Simulation summary

elementary step PCH3* → CH3* + P* on the Al/Cu-terminated η2-CuAl(001) surface, with cell axes ordered b < c < a by rev-vdW-DF2 -> r(C···P) of the scissile bond in the transition structure 2.24 Å, transition-state imaginary-mode wavenumber with immobile slab atoms, sign dropped 357 cm⁻¹, Q_ads^TS (Bader, net) -1.33 e, change in forward activation energy on including zero-point energy -0.07 eV